Simulation summary

Task: estimate the r2SCAN+SOC result for CdPbK₂O₄ (space group P2/m).
Answer: valence spin splitting 0.00 meV, valence spin splitting coefficient α 0.00 eV Å, conduction spin splitting 0.00 meV and conduction spin splitting coefficient α 0.00 eV Å

Q: What does r2SCAN+SOC give for Al3RhS6 (space group R-3)?
A: The valence spin splitting is 0.00 meV, the valence spin splitting coefficient α is 0.00 eV Å, the conduction spin splitting is 0.00 meV and the conduction spin splitting coefficient α is 0.00 eV Å.

Task: estimate the r2SCAN+SOC result for MgNa₃K₃Cl₈ (space group R3̄m).
Answer: valence spin splitting 0.00 meV, valence spin splitting coefficient α 0.00 eV Å, conduction spin splitting 0.00 meV and conduction spin splitting coefficient α 0.00 eV Å

Q: What does r2SCAN+SOC give for LaTeF (space group P63/mmc)?
A: The valence spin splitting is 0.00 meV, the valence spin splitting coefficient α is 0.00 eV Å, the conduction spin splitting is 0.00 meV and the conduction spin splitting coefficient α is 0.00 eV Å.

Task: estimate the r2SCAN+SOC result for Bi₅AuCa₈ (space group I4̄).
Answer: valence spin splitting 20 meV, valence spin splitting coefficient α 0.28 eV Å and conduction spin splitting 360 meV

Task: estimate the r2SCAN+SOC result for SrB₄O₆F₂ (space group P1̄).
Answer: valence spin splitting 0.00 meV, valence spin splitting coefficient α 0.00 eV Å, conduction spin splitting 0.00 meV and conduction spin splitting coefficient α 0.00 eV Å

Task: estimate the r2SCAN+SOC result for Na6BeO4 (space group P63mc).
Answer: valence spin splitting 0.00 meV and conduction spin splitting 0.00 meV

Q: What does r2SCAN+SOC give for ZrO2 (space group Pbca)?
A: The valence spin splitting is 0.00 meV, the valence spin splitting coefficient α is 0.00 eV Å, the conduction spin splitting is 0.00 meV and the conduction spin splitting coefficient α is 0.00 eV Å.

Task: estimate the r2SCAN+SOC result for Rb3KMo2O8 (space group P-3m1).
Answer: valence spin splitting 0.00 meV, valence spin splitting coefficient α 0.00 eV Å, conduction spin splitting 0.00 meV and conduction spin splitting coefficient α 0.00 eV Å

Q: What does r2SCAN+SOC give for AlIn₂KCl₆ (space group P3̄m1)?
A: The valence spin splitting is 0.00 meV, the valence spin splitting coefficient α is 0.00 eV Å, the conduction spin splitting is 0.00 meV and the conduction spin splitting coefficient α is 0.00 eV Å.

Task: estimate the r2SCAN+SOC result for C₇H₆BNO₃ (space group P2₁/c).
Answer: valence spin splitting 0.00 meV, valence spin splitting coefficient α 0.00 eV Å, conduction spin splitting 0.00 meV and conduction spin splitting coefficient α 0.00 eV Å

Q: What does r2SCAN+SOC give for C8H4N8Tl2 (space group C2/c)?
A: The valence spin splitting is 0.00 meV, the valence spin splitting coefficient α is 0.00 eV Å, the conduction spin splitting is 0.00 meV and the conduction spin splitting coefficient α is 0.00 eV Å.

Task: estimate the r2SCAN+SOC result for BiCaLiF₆ (space group P3̄1c).
Answer: valence spin splitting 0.00 meV, valence spin splitting coefficient α 0.00 eV Å, conduction spin splitting 0.00 meV and conduction spin splitting coefficient α 0.00 eV Å

Task: estimate the r2SCAN+SOC result for ordered Mg₀.₈Cd₀.₂S (space group I4̄m2).
Answer: valence spin splitting 0.00 meV and conduction spin splitting 0.00 meV

Q: What does r2SCAN+SOC give for TlCdGaF6 (space group Imma)?
A: The valence spin splitting is 0.00 meV, the valence spin splitting coefficient α is 0.00 eV Å, the conduction spin splitting is 0.00 meV and the conduction spin splitting coefficient α is 0.00 eV Å.

Q: What does r2SCAN+SOC give for ordered Cs₀.₅K₁.₅AuH₃ (space group P3̄m1)?
A: The valence spin splitting is 0.00 meV, the valence spin splitting coefficient α is 0.00 eV Å, the conduction spin splitting is 0.00 meV and the conduction spin splitting coefficient α is 0.00 eV Å.

Q: What does r2SCAN+SOC give for OsBa₂O₆ (space group Fm3̄m)?
A: The valence spin splitting is 0.00 meV, the valence spin splitting coefficient α is 0.00 eV Å, the conduction spin splitting is 0.00 meV and the conduction spin splitting coefficient α is 0.00 eV Å.

Task: estimate the r2SCAN+SOC result for Na₃AlS₃O₁₂ (space group R3̄).
Answer: valence spin splitting 0.00 meV, valence spin splitting coefficient α 0.00 eV Å, conduction spin splitting 0.00 meV and conduction spin splitting coefficient α 0.00 eV Å

Task: estimate the r2SCAN+SOC result for C₄H₁₄Br₄N₂Sn (space group P2₁/c).
Answer: valence spin splitting 0.00 meV, valence spin splitting coefficient α 0.00 eV Å, conduction spin splitting 0.00 meV and conduction spin splitting coefficient α 0.00 eV Å

Q: What does r2SCAN+SOC give for C₆H₆Br₃N (space group P2₁/m)?
A: The valence spin splitting is 0.00 meV, the valence spin splitting coefficient α is 0.00 eV Å, the conduction spin splitting is 0.00 meV and the conduction spin splitting coefficient α is 0.00 eV Å.

Q: What does r2SCAN+SOC give for SrNaP (space group P6̄2m)?
A: The valence spin splitting is 0.00 meV and the conduction spin splitting is 0.00 meV.

Q: What does r2SCAN+SOC give for ordered CdI₁.₅Br₀.₅ (space group Pmm2)?
A: The valence spin splitting is 0.00 meV, the valence spin splitting coefficient α is 0.06 eV Å, the conduction spin splitting is 0.00 meV and the conduction spin splitting coefficient α is 0.13 eV Å.

Q: What does r2SCAN+SOC give for CsScS₂O₈ (space group P3̄m1)?
A: The valence spin splitting is 0.00 meV, the valence spin splitting coefficient α is 0.00 eV Å, the conduction spin splitting is 0.00 meV and the conduction spin splitting coefficient α is 0.00 eV Å.

Task: estimate the r2SCAN+SOC result for C₁₂H₁₄N₂O₂S₄ (space group P2₁/c).
Answer: valence spin splitting 0.00 meV, valence spin splitting coefficient α 0.00 eV Å, conduction spin splitting 0.00 meV and conduction spin splitting coefficient α 0.00 eV Å